Crystal  Space group  Case  Theory  Remark  Result
rhombohedral barium titanate  -  interstitial H atom (Hᵢ)  HSE06  further charges may be stable  (+/0) charge transition level above the VBM 3.44 eV; (+/0) charge transition level below the CBM 0.76 eV
tetragonal ZnMg₂N₂  I4/mmm, #139  Al-for-Mg substitution (Al_Mg)  HSE06  further charges may be stable  (+/0) charge transition level above the VBM 1.29 eV; (+/0) charge transition level below the CBM 0.04 eV
orthorhombic LaYO3  Pnma  interstitial H  r²SCAN with HSE06 band edges  further charges may be stable  (+/−) charge transition level above the VBM 3.68 eV; (+/−) charge transition level below the CBM 2.63 eV
monoclinic HZO (HfZrO₄)  Pc, #7  complex formed by a Ta-for-Hf substitution and an Y-for-Hf substitution (Ta_Hf–Y_Hf), ordered mixed crystal  r2SCAN  -  (+/0) charge transition level above the VBM -0.13 eV; (0/−) charge transition level above the VBM 4.11 eV
aluminum nitride (AlN)  -  interstitial Al (Alᵢ)  r²SCAN with HSE06 band edges  -  (3+/2+) charge transition level above the VBM 3.74 eV; (3+/2+) charge transition level below the CBM 1.86 eV; (2+/+) charge transition level above the VBM 3.74 eV; (2+/+) charge transition level below the CBM 1.85 eV; (+/0) charge transition level above the VBM 5.06 eV; (+/0) charge transition level below the CBM 0.54 eV
chalcopyrite copper aluminum ditelluride  -  interstitial Te (Teᵢ)  DD-RSH-CAM  further charges may be stable  (0/2−) charge transition level above the VBM 1.88 eV; (0/2−) charge transition level below the CBM 0.70 eV
rhombohedral Ba₃AlB₃O₉  R3̄, #148  B-on-Al antisite defect (B_Al)  DD-RSH-CAM  -  (0/−) charge transition level above the VBM 6.77 eV; (0/−) charge transition level below the CBM 1.50 eV; (−/2−) charge transition level above the VBM 6.83 eV; (−/2−) charge transition level below the CBM 1.43 eV; (2−/3−) charge transition level above the VBM 7.46 eV; (2−/3−) charge transition level below the CBM 0.81 eV
β-silicon nitride  -  complex formed by an O-for-N substitution and a N-site vacancy (O_N–V_N)  HSE06  the host may rearrange around O_N–v_N(-3); the host may rearrange around O_N–v_N(-4); O_N–v_N(-4) may not be converged  (3−/4−) charge transition level above the VBM 5.31 eV; (3−/4−) charge transition level below the CBM 0.46 eV